Task: estimate the r²SCAN+rVV10 result for t-HfO2:Sc (P42/nmc) with 6.25% Sc on the cation sublattice and 1.56% charge-compensating V_O on the O sublattice (in-plane cell vectors of the polar phase's (111) plane scaled by -3% biaxial strain, own orientation of lowest energy, one special quasi-random Hf30Sc2O63 cell) (remark: the tetragonal cell is distorted, and is tetragonal only on average).
Answer: ⟨Z*⟩ of Sc 3.93 e, ⟨Z*⟩ of Hf 5.04 e and ⟨Z*⟩ of O -2.53 e